DFT results

| Crystal | Symmetry | Theory | Result |
|---|---|---|---|
| Co1 Ga1 Ge1 | No. 129 | PBEsol+SOC | D(E) averaged from about 0.2 eV below to about 0.2 eV above EF 0.423 states/eV per atom; max. atomic spin moment ms 0.499 μB; max. abs. orbital moment on a single atom 0.027 μB |
| β-brass (CuZn) | - | DFT-LDA | D(E) averaged from about 0.2 eV below to about 0.2 eV above EF 0.244 states/eV per atom; ⟨vF⟩ 13.63 10⁵ m/s |